Calculated properties

Within DFT-HSE06, the F_{O}-Mg_{Al} associate in θ-aluminum(III) oxide (space group C2/m) (charge -1, spin 1/2, on the O site with 3 Al at a mean 1.83 Å and the Al site with 6 O at a mean 1.93 Å, about C1 symmetry, nucleus: O with 2 Al at 1.74 to 1.79 Å and 1 Mg at 1.99 Å, 3.46 Å from the atom with the most spin) (remark: this charge is never the stable one) is found to have a net p spin on the atom (in its PAW sphere) of 0.025 electrons.